Crystal	Symmetry	System	Functional	Result
Y4MgZnSe8	I-4m2	As substituting for Se (next to 1 Mg and 3 Y), 1 in 16	PBE	lattice constant a 8.186 Å; lattice constant c 11.67 Å; mean distance from the doped site to its 4 nearest neighbours 2.801 Å; change in volume per atom 0.056 %
NbRu2Al	Fm-3m	neutral Nb vacancy, 32-atom cell	PBE	density of states within about 0.4 eV of the Fermi level 0.454 states/eV per atom
monoclinic InGaTeSe	P2/m, no. 10	-	SevenNet-l3i5 (machine-learned potential)	volume 27.1 Å³ per atom
tetragonal lead(II) oxide	-	sheet, N = 3 layers	LDA	ionization potential 4.49 eV